First-principles data

According to r2SCAN+rVV10, iPrOH adsorbed on Si(100)-(2×1), with one OH and one H on each dimer, and every OH on the same side of the row (non-dissociative adsorption, θ = 0.85 nm⁻²) (remark: not checked against measurements) has an adsorption energy (negative if bound) of -0.85 eV.

According to r2SCAN+rVV10//rev-vdW-DF2, C₂H₆ on Al-terminated γ-TiAl(110) (remark: the same calculation in rev-vdW-DF2 missed its lab check; the slab's lower magnetic state isn't used) has an adsorption energy (negative if bound) of -0.19 eV and a formation energy (against CH4(g) and H2(g)) of 0.62 eV.

At the RPBE-D3//r2SCAN+rVV10 level, BCl₃ on fully dehydroxylated α-quartz SiO₂(0001), closed by siloxane bridges (non-dissociative adsorption, θ = 0.70 nm⁻²) (remark: not checked against measurements) shows an adsorption energy (negative if bound) of -0.33 eV.

At the rev-vdW-DF2 level, SiMe(OMe)3 adsorbed on bare Cu(111) (non-dissociative adsorption, θ = 1.14 nm⁻²) (remark: the same calculation in r2SCAN+rVV10 missed its lab check) shows an adsorption energy (negative if bound) of -0.73 eV.

At the HSE06-D3//r2SCAN+rVV10 level, pyridine adsorbed on fluorinated anatase TiO2(101), with 5.2 terminal F and 5.2 bridging F per nm² (coverage 0.86 per nm², intact) (remark: not checked against measurements) shows an adsorption energy (negative if bound) of -0.72 eV.

At the RPBE-D3//r2SCAN+rVV10 level, B₂H₆ adsorption on Ge(100)-2×1 with a single Cl on each atom of every dimer (non-dissociative adsorption, θ = 0.78 nm⁻²) (remark: not checked against measurements) shows an adsorption energy (negative if bound) of -0.17 eV.

At the optB88-vdW//rev-vdW-DF2 level, the Si-terminated MoSi₂(101̄1) slab (hexagonal bulk structure) with MoBr₄ adsorbed (remark: the same calculation in rev-vdW-DF2 missed its lab check; the surface itself rearranges) shows an adsorption energy (negative if bound) of -3.12 eV and a formation energy (against Mo(s), HBr(g) and H2(g)) of -4.28 eV.

At the HSE06-D3//r2SCAN+rVV10 level, ClF₃ adsorbed on the fluorinated m-ZrO₂(1̄11) surface with a surface F density of 18.0 nm⁻² (non-dissociative adsorption, θ = 0.75 nm⁻²) (remark: not checked against measurements; partly dissociated, with a bond stretched by over 18%; the surface is metastable, as it has a lower form; a bond of the surface opens) shows an adsorption energy (negative if bound) of -0.82 eV.

At the HSE06-D3//r2SCAN+rVV10 level, octafluorocyclobutane adsorbed on bare β-Ga2O3(010) (non-dissociative adsorption, θ = 0.73 nm⁻²) (remark: not checked against measurements; the surface is metastable, as it has a lower form) shows an adsorption energy (negative if bound) of -0.45 eV.

At the RPBE-D3//r2SCAN+rVV10 level, HNMe2 adsorbed on amorphous Al2O3 with 7.2 F per nm² (non-dissociative adsorption, θ = 0.90 nm⁻²) (remark: not checked against measurements; one small patch, and a learned potential made the glass; the surface is metastable, as it has a lower form) shows an adsorption energy (negative if bound) of -1.92 eV.

At the vdW-DF2 level, adsorbed NH₂ on clean NiAl(110) (non-dissociative adsorption, θ = 1.08 nm⁻²) (remark: the same calculation in r2SCAN+rVV10 missed its lab check) shows an adsorption energy (negative if bound) of -2.63 eV.

At the HSE06-D3//r2SCAN+rVV10 level, aniline adsorbed on bare AlN(10-10) (non-dissociative adsorption, θ = 1.08 nm⁻²) (remark: not checked against measurements) shows an adsorption energy (negative if bound) of -2.51 eV.